Sr3Pd2Au2Sn4 (Immm) by r²SCAN -> imaginary part of the interband dielectric function at 0.5 eV 31, imaginary part of the interband dielectric function at 0.75 eV 27, imaginary part of the interband dielectric function at 1 eV 27, imaginary part of the interband dielectric function at 1.25 eV 32, imaginary part of the interband dielectric function at 1.5 eV 18, imaginary part of the interband dielectric function at 2 eV 8.3
Y2RhPtSi4 (Amm2) by r²SCAN -> imaginary part of the interband dielectric function at 3 eV 11, imaginary part of the interband dielectric function at 5 eV 7.9
Y6Ag5Au (Cmmm) by r²SCAN -> imaginary part of the interband dielectric function at 0.5 eV 60, imaginary part of the interband dielectric function at 0.75 eV 53, imaginary part of the interband dielectric function at 1 eV 23, imaginary part of the interband dielectric function at 1.25 eV 9.9, imaginary part of the interband dielectric function at 1.5 eV 6.5, imaginary part of the interband dielectric function at 2 eV 5.8
Mg3NiIn (Pmma) by r²SCAN -> imaginary part of the interband dielectric function at 0.5 eV 120, imaginary part of the interband dielectric function at 0.75 eV 77, imaginary part of the interband dielectric function at 1 eV 51, imaginary part of the interband dielectric function at 1.25 eV 34, imaginary part of the interband dielectric function at 1.5 eV 26, imaginary part of the interband dielectric function at 2 eV 24
Ti2Pd2Zn (P4/mbm) by r²SCAN -> imaginary part of the interband dielectric function at 0.5 eV 84, imaginary part of the interband dielectric function at 0.75 eV 55, imaginary part of the interband dielectric function at 1 eV 40, imaginary part of the interband dielectric function at 1.25 eV 33, imaginary part of the interband dielectric function at 1.5 eV 33, imaginary part of the interband dielectric function at 2 eV 26
YMgSn (I4/mmm) by r²SCAN -> imaginary part of the interband dielectric function at 3 eV 14, imaginary part of the interband dielectric function at 5 eV 7.4
Tb2NiAs2 (P63/mmc) by r²SCAN -> imaginary part of the interband dielectric function at 3 eV 10, imaginary part of the interband dielectric function at 5 eV 9.6
Ag4Au5Sn (P4/mmm) by r²SCAN -> imaginary part of the interband dielectric function at 0.5 eV 107, imaginary part of the interband dielectric function at 0.75 eV 54, imaginary part of the interband dielectric function at 1 eV 31, imaginary part of the interband dielectric function at 1.25 eV 33, imaginary part of the interband dielectric function at 1.5 eV 18, imaginary part of the interband dielectric function at 2 eV 10
La6AsS5 (C2/m) by r²SCAN+rVV10 -> imaginary part of the interband dielectric function at 3 eV 3.8, imaginary part of the interband dielectric function at 5 eV 3.9
Nb4RhPt3 (P4/mmm) by r²SCAN -> imaginary part of the interband dielectric function at 0.5 eV 49, imaginary part of the interband dielectric function at 0.75 eV 33, imaginary part of the interband dielectric function at 1 eV 32, imaginary part of the interband dielectric function at 1.25 eV 33, imaginary part of the interband dielectric function at 1.5 eV 38, imaginary part of the interband dielectric function at 2 eV 34
La2ZrIr4Ga3 (P-4m2) by r²SCAN -> imaginary part of the interband dielectric function at 0.5 eV 53, imaginary part of the interband dielectric function at 0.75 eV 34, imaginary part of the interband dielectric function at 1 eV 22, imaginary part of the interband dielectric function at 1.25 eV 28, imaginary part of the interband dielectric function at 1.5 eV 27, imaginary part of the interband dielectric function at 2 eV 17
Y2MgS3 (I4/mmm) by r²SCAN -> imaginary part of the interband dielectric function at 0.5 eV 2.6, imaginary part of the interband dielectric function at 0.75 eV 22, imaginary part of the interband dielectric function at 1 eV 14, imaginary part of the interband dielectric function at 1.25 eV 6.7, imaginary part of the interband dielectric function at 1.5 eV 2.2, imaginary part of the interband dielectric function at 2 eV 3.1
Zr2Co3Al (P63/mmc) by r²SCAN -> imaginary part of the interband dielectric function at 3 eV 15, imaginary part of the interband dielectric function at 5 eV 8.3
ScPtGe (P-62m) by r²SCAN -> imaginary part of the interband dielectric function at 3 eV 21, imaginary part of the interband dielectric function at 5 eV 8.6
Ba6PSe2Cl3 (C2/m) by r²SCAN+rVV10 -> imaginary part of the interband dielectric function at 0.5 eV 0.31, imaginary part of the interband dielectric function at 0.75 eV 0.24, imaginary part of the interband dielectric function at 1 eV 0.23, imaginary part of the interband dielectric function at 1.25 eV 0.20, imaginary part of the interband dielectric function at 1.5 eV 0.17, imaginary part of the interband dielectric function at 2 eV 0.16
Pd2Pt5Al (I4/mmm) by r²SCAN -> imaginary part of the interband dielectric function at 0.5 eV 96, imaginary part of the interband dielectric function at 0.75 eV 78, imaginary part of the interband dielectric function at 1 eV 76, imaginary part of the interband dielectric function at 1.25 eV 55, imaginary part of the interband dielectric function at 1.5 eV 42, imaginary part of the interband dielectric function at 2 eV 29